Computed values

The (100) surface of HfZrOs2 (Fm-3m) was studied in r²SCAN+rVV10, where its work function equals 3.48 eV.
Pd3S4(310) (Fd-3m, cubic) was studied in RPBE, where its work function equals 5.08 eV.
Within r²SCAN, the (10-1) surface of Sc3PtGe3 (C2/m) is found to have a work function of 3.55 eV.
The (001) surface of CoIr (Pmma) was studied in r²SCAN, where its work function equals 4.86 eV.